| Compound | Space group | Functional | Calculated Eg^dir [eV] |
|---|---|---|---|
| Ba₃Mg₂Cu₂As₄ | P3̄m1 | DFT (LDA) | 0.298 |